DFT results

- slab model of the monoclinic ZrO2 (-111) surface (P21/c, free-standing, 6 cation layers), bare, doped with 1 Ba for Zr and 1 O vacancy per 44 Å² cell, dopants in the outermost cation layer: one-shot HSE06 on r2SCAN+rVV10 orbitals and geometries (remark: the same calculation in r2SCAN+rVV10 missed its lab check) energy change on moving Ba out of the middle of the film, negative if favorable -2.975 eV per Ba